Simulation summary

Compound, Symmetry, Functional, Result
Sr2Au2AsPO8, Amm2, r2SCAN, crystal density 6.454 g/cm3; mean nearest-neighbour (NN) spacing 1.811 angstrom; lattice constant a 6.706 angstrom; unit cell dimension b 6.204 angstrom; lattice constant c 9.932 angstrom; avg. distance from Au to its 2 NNs 2.103 angstrom
monoclinic Ag5Ge, "C2/m, monoclinic", r2SCAN, crystal density 9.765 g/cm3; mean nearest-neighbour (NN) spacing 2.814 angstrom; lattice constant a 9.203 angstrom; unit cell dimension b 4.225 angstrom; lattice constant c 5.772 angstrom; β (conventional cell) 112.0 degrees
tetragonal La2Y2Ge2O, "I4/mmm, tetragonal", r2SCAN, crystal density 5.991 g/cm3; mean nearest-neighbour (NN) spacing 2.692 angstrom; lattice constant a 4.572 angstrom; lattice constant c 16.36 angstrom; average of the 9 shortest interatomic distances from the Ge site 3.214 angstrom
AuPd, P3m1, r2SCAN, crystal density 15.49 g/cm3; mean nearest-neighbour (NN) spacing 2.803 angstrom; lattice constant a 2.834 angstrom; lattice constant c 9.354 angstrom; average of the 12 shortest interatomic distances from the Au site 2.868 angstrom
monoclinic Sc4HfTiIr6, "C2/m, monoclinic", r2SCAN, crystal density 13.10 g/cm3; mean nearest-neighbour (NN) spacing 2.741 angstrom; lattice constant a 8.817 angstrom; unit cell dimension b 6.813 angstrom; lattice constant c 6.939 angstrom; β (conventional cell) 108.5 degrees
monoclinic K3NaCu2As2, "Pm, monoclinic", HSE06, crystal density 3.224 g/cm3; mean nearest-neighbour (NN) spacing 2.812 angstrom; lattice constant a 6.133 angstrom; unit cell dimension b 5.703 angstrom; lattice constant c 6.336 angstrom; β (conventional cell) 104.2 degrees
triclinic LiAgCdSiSe3Te, "P1, triclinic", HSE06, crystal density 4.889 g/cm3; mean nearest-neighbour (NN) spacing 2.440 angstrom; lattice constant a 5.900 angstrom; unit cell dimension b 5.908 angstrom; lattice constant c 7.294 angstrom; avg. distance from Ag to its 4 NNs 2.693 angstrom
tetragonal Ta4Nb3, "I4/mmm, tetragonal", PBEsol, crystal density 13.52 g/cm3; mean nearest-neighbour (NN) spacing 2.835 angstrom; lattice constant a 3.277 angstrom; lattice constant c 22.93 angstrom; average of the 8 shortest interatomic distances from the Nb site 2.836 angstrom